Computed values

[SevenNet-l3i5 (machine-learned potential)] SrMn2Ge2 [Fmmm, #69] (remark: doubtful: it relaxed to a cell whose proportions differ from the given one's by over 8%): arithmetic mean of the Voigt and Reuss shear moduli = 31.98 GPa, VRH Young's modulus = 79.40 GPa, elastic stiffness c11 = 102.0 GPa, elastic stiffness c12 = 15.79 GPa, elastic stiffness c13 = 40.10 GPa, elastic stiffness c33 = 66.24 GPa
[PBEsol] Ru2TaNbC3 [P-1, #2]: density of states within about 0.4 eV of the Fermi energy = 0.397 states/eV per atom, mixing energy relative to Ru2Ta2C3 and Ru2Nb2C3 in the C2/m structure = -0.771 meV per atom
[HSE06] ScMnGe(10-10) surface [P-62m, #189], slab thickness = 16.9 Å (remark: doubtful: it includes the strain energy of another functional's geometry): surface energy σ = 1.6 J/m2
[SOGGA] Mg2HfZrN4 [P2/m, #10], Bi on the Zr site, site fraction 1/4: ΔE_sub = 7.3 eV